DFT results

We ran r2SCAN on tetragonal Ta2W9Sn in I4/mmm and found that its mean surface energy of the equilibrium shape is 1.69 J/m², its share of the equilibrium shape on its main form of face is 63 %, its flatness of the equilibrium shape is 3.36, its elongation of the equilibrium shape is 1, its sphericity of the equilibrium shape is 0.71 and its formation energy of a 5 nm particle is 0.279 eV per atom.
When tetragonal germanium oxide in I4/m is calculated with r2SCAN, the mean surface energy of the equilibrium shape is 0.73 J/m², the share of the equilibrium shape on its main form of face is 75 %, the flatness of the equilibrium shape is 1, the elongation of the equilibrium shape is 2.08, the sphericity of the equilibrium shape is 0.81 and the formation energy of a 5 nm particle is -1.675 eV per atom.
When Hf3CTe in Cmcm is calculated with r2SCAN, the mean surface energy of the equilibrium shape is 1.24 J/m², the share of the equilibrium shape on its main form of face is 31 %, the flatness of the equilibrium shape is 1.64, the elongation of the equilibrium shape is 1.26, the sphericity of the equilibrium shape is 0.86 and the formation energy of a 5 nm particle is -0.568 eV per atom.
When rhombohedral Y6ZrN6F2 in R-3m is calculated with r²SCAN+rVV10, the mean surface energy of the equilibrium shape is 0.66 J/m², the share of the equilibrium shape on its main form of face is 68 %, the flatness of the equilibrium shape is 4.53, the elongation of the equilibrium shape is 1, the sphericity of the equilibrium shape is 0.61 and the formation energy of a 5 nm particle is -2.313 eV per atom.
When Ba3IrO6 in P21/c is calculated with r2SCAN, the mean surface energy of the equilibrium shape is 0.84 J/m², the share of the equilibrium shape on its main form of face is 24 %, the flatness of the equilibrium shape is 1.01, the elongation of the equilibrium shape is 1.06, the sphericity of the equilibrium shape is 0.95 and the formation energy of a 5 nm particle is -2.115 eV per atom.
We ran r²SCAN+rVV10 on monoclinic lead sulphide in P2_1/c and found that its mean surface energy of the equilibrium shape is 0.33 J/m², its share of the equilibrium shape on its main form of face is 46 %, its flatness of the equilibrium shape is 1.87, its elongation of the equilibrium shape is 1, its sphericity of the equilibrium shape is 0.85 and its formation energy of a 5 nm particle is -0.556 eV per atom.
When tetragonal Ba2La3As3S2 in I4/mmm (face: (0 0 1)) is calculated with r²SCAN+rVV10, the mean surface energy of the equilibrium shape is 0.53 J/m², the share of the equilibrium shape on its main form of face is 56 %, the flatness of the equilibrium shape is 1.54, the elongation of the equilibrium shape is 1, the formation energy of a 5 nm particle is -1.896 eV per atom and the share of the equilibrium shape on {001} is 43 %.
When Sc4RuRhPb2 in P4/mmm (face: (0 0 1)) is calculated with r2SCAN, the mean surface energy of the equilibrium shape is 1.10 J/m², the flatness of the equilibrium shape is 1.21, the elongation of the equilibrium shape is 1, the sphericity of the equilibrium shape is 0.96, the formation energy of a 5 nm particle is -0.471 eV per atom and the share of the equilibrium shape on {001} is 12 %.
When triclinic Hf8O15F2 in P-1 is calculated with r2SCAN, the mean surface energy of the equilibrium shape is 0.72 J/m², the share of the equilibrium shape on its main form of face is 65 %, the flatness of the equilibrium shape is 3.76, the elongation of the equilibrium shape is 1.09, the sphericity of the equilibrium shape is 0.66 and the formation energy of a 5 nm particle is -3.706 eV per atom.
When hexagonal Pb2Sc14N10S3 in P-6m2 is calculated with r2SCAN, the mean surface energy of the equilibrium shape is 0.67 J/m², the share of the equilibrium shape on its main form of face is 68 %, the flatness of the equilibrium shape is 3.95, the elongation of the equilibrium shape is 1, the sphericity of the equilibrium shape is 0.65 and the formation energy of a 5 nm particle is -1.835 eV per atom.
We ran r2SCAN on hexagonal Y3Ni2Si2I in P6_3/mmc and found that its mean surface energy of the equilibrium shape is 0.66 J/m², its share of the equilibrium shape on its main form of face is 64 %, its flatness of the equilibrium shape is 3.71, its elongation of the equilibrium shape is 1, its sphericity of the equilibrium shape is 0.70 and its formation energy of a 5 nm particle is -0.830 eV per atom.
When rhombohedral K5Cr8S16 in R-3m is calculated with r2SCAN, the mean surface energy of the equilibrium shape is 0.25 J/m², the share of the equilibrium shape on its main form of face is 48 %, the flatness of the equilibrium shape is 2.14, the elongation of the equilibrium shape is 1 and the formation energy of a 5 nm particle is -1.035 eV per atom.